Simulation summary

wurtzite-stannite Cu2MgSiSe4(010)/monoclinic BiS2(10-1) interface | r2SCAN+rVV10 with HSE06 band edges (remark: this method missed its lab check) | band offset CBM(Cu2MgSiSe4) − CBM(BiS2): 1.39 eV
2D heterostructure BiITe/SnSe2 | r2SCAN+rVV10 with HSE06 band edges (remark: this method failed a lab check: barrier for holes) | band offset VBM(SnSe2) − VBM(BiITe): -0.719 eV
VSeS in R-3m, #166 | r2SCAN + SOC | magneto-crystalline anisotropy energy density K_MCA: -1.50 MJ/m³ | magnetic anisotropy energy (MAE): -0.54 meV per magnetic atom
SrGa2O4 (strontium gallate) in P2_1/c, #14, p-type transport | hybrid DFT (HSE06) (remark: The holes are so heavy that they may hop rather than move in bands, which the calculation assumes) | (S²σ/τ)_max at T = 600 K: 5.5 ×10¹⁰ W/(m K² s) | (S²σ/τ)_max at T = 900 K: 5.8 ×10¹⁰ W/(m K² s)
trigonal GST147 | HSE06 + SOC | thermopower S (undoped, T = 300 K): 19 μV K⁻¹
TbPbKBr6 in P-31c, #163 | hybrid DFT (HSE06) (remark: 4f levels left out) | calculated electronic band gap Eg with SOC included: 4.16 eV | calculated minimum direct band gap with spin-orbit coupling: 4.23 eV
Sn2IrCoLa6 in C2/m, #12 | DFT (r2SCAN) | Ir quadrupolar coupling constant CQ (absolute value): 287 MHz | highest pure quadrupole resonance frequency of iridium: 144 MHz
Sr3Rh2O9 in R-3c | r2SCAN + SOC | local orbital moment on Rh for spin quantisation along the c axis: 0.001 Bohr magnetons | local orbital moment on Rh for spin quantisation along the a axis: 0.010 Bohr magnetons
tetragonal MgF2(100)/cubic C(110) interface | r2SCAN+rVV10 with HSE06 band edges | band offset VBM(MgF2) − VBM(C): -4.55 eV | band offset CBM(MgF2) − CBM(C): -0.22 eV
Cr2ZrTaO8 in Cmmm | hybrid DFT (HSE06) | calculated bandgap energy: 0.28 eV
InTeS in P21/c, electrons | r2SCAN + SOC (remark: The undoped crystal's own electrons and holes change the coefficient by 10 μV/K or more up to 10¹⁹ per cm³ at 300 K, up to 10²⁰ at 600 K and up to 10²⁰ at 900 K, and the second set's often at heavier doping and lower temperature too. Those values, of which some even have their sign reversed, hang on the gap, and on giving electrons and holes the same relaxation time. r2SCAN usually makes a gap too narrow. HSE06 gives these bands a gap of 0.46 eV) | Seebeck coefficient S at T = 900 K and doping concentration 1e+18 cm⁻³: 17 μV K⁻¹ | Seebeck coefficient S at T = 900 K and doping concentration 1e+19 cm⁻³: 1 μV K⁻¹
2D heterostructure Bi2Te2Se/GaTe | r2SCAN+rVV10 with HSE06 band edges (remark: this method failed a lab check: barrier for holes) | band offset VBM(GaTe) − VBM(Bi2Te2Se): -0.083 eV
Ga2AuCa8 in C2/m, #12, 197Au Mössbauer effect | DFT (r2SCAN) | Au quadrupole splitting: 1.18 mm/s | Vzz(Au): 10.7 ×10²¹ V/m² | (Vxx − Vyy)/Vzz at the Au site: 0.47
amorphous Ge8Se65Te27 | DFT (r2SCAN) | zero-frequency dielectric constant: 12.365
Ba2Ca4N in I4/mmm | DFT (r2SCAN) | N quadrupolar coupling constant CQ (absolute value): 0.608 MHz | highest pure quadrupole resonance frequency of nitrogen: 0.456 MHz
Tc2PdTlO8 in P-1, #2 | DFT (r2SCAN) | magnetic moment per atom: 0.00 Bohr magnetons per atom
NbCrIr2 in P4/mmm | r2SCAN + SOC | Ir orbital moment for magnetization along the b axis: 0.051 Bohr magnetons | local orbital moment on Cr for spin quantisation along the a axis: 0.036 Bohr magnetons | local orbital moment on Ir for spin quantisation along the a axis: 0.009 Bohr magnetons
SrPdAu4In in I-4m2 | DFT (r2SCAN) | Vzz(Au): -18.3 ×10²¹ V/m² | (Vxx − Vyy)/Vzz at the Au site: 0.70
Ga3IrEu2 in P6_3/mmc, #194, 193Ir Mössbauer effect | DFT (r2SCAN) | Ir quadrupole splitting: -0.76 mm/s | Vzz(Ir): -4.85 ×10²¹ V/m² | (Vxx − Vyy)/Vzz at the Ir site: 0.34
Li2HfF6 in P-31m, Al on Hf's site, in the growth that favours it most | r2SCAN with HSE06 band edges (remark: further charges may be stable) | formation energy ΔEf with the Fermi level at the center of the bandgap: -0.71 eV
AuAg2Ba in R3m, #160 | DFT (r2SCAN) | Au quadrupolar coupling constant CQ (absolute value): 301 MHz | highest pure quadrupole resonance frequency of gold: 150 MHz
EuCaBr4 in P2/m, #10 | r2SCAN+U | Weiss temperature: 2.9 K
Ba3SbBO3 in P6_3/mmc, #194, neutral vacant B site, at the B-rich extreme | r2SCAN+rVV10 (remark: ends as another defect, in which one Sb atom has left its own site and ends 1.3 Å from the empty one) | defect formation energy: 8.05 eV
PtFe2 in C2/m, #12 | r2SCAN + SOC | m_orb(Pt) for M ∥ [−0.61 0 1]: 0.091 Bohr magnetons | m_orb(Pt) for M ∥ [0.65 0 1]: 0.096 Bohr magnetons
GaAs (gallium monoarsenide), H-for-As substitution | hybrid DFT (HSE06) (remark: further charges may be stable) | trap level Et − Ev (+2/0): 0.54 eV | trap depth Ec − Et (+2/0): 0.81 eV | trap level Et − Ev (0/-2): 1.08 eV | trap depth Ec − Et (0/-2): 0.27 eV
V4BiEu3O16 in C222, #21 | DFT (r2SCAN) | ⟨q_Bader⟩(Eu): 2.21 e | ⟨q_Bader⟩(Bi): 2.16 e | ⟨q_Bader⟩(V): 2.26 e | ⟨q_Bader⟩(O): -1.11 e
Ga3Au2 in P-3m1, #164 | DFT (r2SCAN) | Vzz(Au): 12.9 ×10²¹ V/m² | (Vxx − Vyy)/Vzz at the Au site: 0.00 | Au quadrupolar coupling constant CQ (absolute value): 171 MHz | highest pure quadrupole resonance frequency of gold: 85.5 MHz
Sn4Ir2Sc5 in Pbam, #55, 193Ir Mössbauer effect | DFT (r2SCAN) | Ir quadrupole splitting: 4.10 mm/s | Vzz(Ir): 26.4 ×10²¹ V/m² | (Vxx − Vyy)/Vzz at the Ir site: 0.17
amorphous Si2N2O, C-for-N substitution, avg. over sites | DFT (r2SCAN) (remark: the same calculation in HSE06 failed its lab check in oxides; a learned potential made the glass) | trap level Et − Ev (+2/+1): -0.80 eV | trap level Et − Ev (+1/0): -0.02 eV | acceptor ionization energy (0/-1): 1.55 eV
SnHgAg2Se2S2 in C2, #5 | GW (G0W0 from HSE06) | calculated bandgap energy: 1.10 eV
Sr2Sb2O2Se3 in C2/m, #12, F-for-O substitution | r2SCAN with HSE06 band edges (remark: By its imaginary polar vibration the perfect crystal would distort at 0 K, and these numbers are for the undistorted form) | zero-phonon transition energy for hole capture by the q = 0 defect: 0.78 eV
Os4Sr7O19 in C2/m, #12 | DFT (r2SCAN) | elastic tensor component C46: 4.1 GPa